First-principles data

formula, case, functional, cell parameter a [Å], b lattice parameter [Å], mean nearest-neighbour (NN) spacing [Å], z_max − z_min of the atomic positions [Å], mean bond length at the Mo site for 8-fold coordination [Å]
MoTe₂ (molybdenum ditelluride), ultrathin sheet, PBE, 3.455, 6.358, 2.741, 4.127, 2.796